Computed values

At the hybrid DFT (HSE06) level, Au2Ag3 (C2/m) (remark: doubtful: it includes the strain energy of another functional's geometry) shows a ΔE_f of -0.05 eV per atom.

At the vdW-DF2 level, Ca4Nb4SnGe3 (Amm2) (remark: doubtful: it includes the strain energy of another functional's geometry) shows a ΔE_f of -0.34 eV per atom.

At the r2SCAN+SOC level, LaRh4In6 (I-42m) (remark: doubtful: it includes the strain energy of another functional's geometry) shows a ΔE_f of -0.53 eV per atom.

At the r2SCAN+SOC level, PdAu2Cu2Zn2 (C2/m) (remark: doubtful: it includes the strain energy of another functional's geometry) shows a ΔE_f of -0.21 eV per atom.

At the DFT-PBEsol level, Si8C6SnGe (Pm) shows a ΔE_f of 0.17 eV per atom.

At the PET-OMat-S (machine-learned potential) level, Zr4Ti4Cu3Ag (I4mm) shows a ΔE_f of -0.05 eV per atom.

According to DFT (r2SCAN), CuNi2In (Cmcm) has a ΔE_f of -0.07 eV per atom.

At the DFT-PBEsol level, LaPdGa (P-62m) shows a ΔE_f of -0.84 eV per atom.

According to DFT-PBEsol, Ag5In2Sn (Pmmm) has a ΔE_f of -0.02 eV per atom.

According to r2SCAN+SOC, SrCaAu2Ga2 (P-3m1) (remark: doubtful: it includes the strain energy of another functional's geometry) has a ΔE_f of -0.75 eV per atom.

At the vdW-DF3-opt2 level, Au2Ag4InSn3 (Amm2) (remark: doubtful: it includes the strain energy of another functional's geometry) shows a ΔE_f of 0.00 eV per atom.

At the DFT (r2SCAN) level, Pd4Au3 (Immm) shows a ΔE_f of -0.09 eV per atom.

At the OFR2 level, Ga2GeO5 (Pnnm) (remark: doubtful: it includes the strain energy of another functional's geometry) shows a ΔE_f of -1.84 eV per atom.

At the GAM level, ZrTaSi (I4/mmm) (remark: doubtful: it includes the strain energy of another functional's geometry) shows a ΔE_f of -0.82 eV per atom.

According to DFT-PBEsol, BaTiNiAs2 (I-4m2) has a ΔE_f of -0.94 eV per atom.

At the MACE-MPA-0 (machine-learned potential) level, CaCdOS (Pmm2) shows a ΔE_f of -1.69 eV per atom.

At the r2SCAN+D3(BJ)-ATM level, SnZrBr6 (R-3) shows a ΔE_f of -1.49 eV per atom.

At the DFT (r2SCAN) level, CdBiS2Cl (C2/m) shows a ΔE_f of -0.82 eV per atom.

According to DFT-PBEsol, ordered MgSb1.5As0.5 (Cm) has a ΔE_f of -0.16 eV per atom.

At the vdW-DF3-opt2 level, Ti8SiGeC4S2 (Imm2) (remark: doubtful: it includes the strain energy of another functional's geometry) shows a ΔE_f of -1.16 eV per atom.

According to hybrid DFT (HSE06), Ba3Ta2O7 (I4/mmm) has a ΔE_f of -2.88 eV per atom.

At the DFT (LDA) level, ordered In0.5Ga0.5P (Cm) (remark: doubtful: it includes the strain energy of another functional's geometry) shows a ΔE_f of -0.29 eV per atom.

At the SevenNet-0 (machine-learned potential) level, RuBiAs (P2_1/c) shows a ΔE_f of -0.22 eV per atom.

According to PET-MAD-S 1.6 (machine-learned potential), BaCuBi (P-6m2) has a ΔE_f of -0.70 eV per atom.

According to DFT-PBEsol, Ta3TiC2Sn2 (P3m1) has a ΔE_f of -0.55 eV per atom.

According to DFT (r2SCAN), Bi2SnO5 (Cmc21) has a ΔE_f of -1.44 eV per atom.

At the PET-OMat-S (machine-learned potential) level, TaNbSn2S4Se4 (P-1) (remark: doubtful: it includes the strain energy of another functional's geometry) shows a ΔE_f of -0.59 eV per atom.

At the LAK level, Ti5Ga2N3 (R-3m) (remark: doubtful: it includes the strain energy of another functional's geometry) shows a ΔE_f of -1.33 eV per atom.

At the SevenNet-0 (machine-learned potential) level, MnCoFe6Pt2Ni6 (Cm) shows a ΔE_f of -0.01 eV per atom.

In the lab, AgInTe2 (I-42d) shows a formation enthalpy of -123 kJ/mol, or -0.3187 eV/atom. According to PET-MAD-S 1.6 (machine-learned potential), chalcopyrite silver indium telluride has a ΔE_f of -0.38 eV per atom.

At the MACE-MPA-0 (machine-learned potential) level, WTiSi2 (Pmn2_1) (remark: doubtful: it relaxed to a cell whose proportions differ from the given one's by over 8%) shows a ΔE_f of -0.38 eV per atom.

At the rVV10 level, an atomically thin sheet of ordered Zr0.25Ti0.75Te2 (R-3m) (1-layer) shows a ΔE_f of -0.56 eV per atom.